First-principles data

According to hybrid DFT (HSE06), an interstitial O2 molecule in amorphous InGaZnO4 (cooled at 270 K/ps) (at a site beside a void where it rests at charge 0 as a triplet O2 molecule, with O bonded to no metal, and O bonded to no metal) (remark: a learned potential made the glass; not checked against measurements, and a related check on crystals missed; one site in one model) has an effective correlation energy U of 0.01 eV.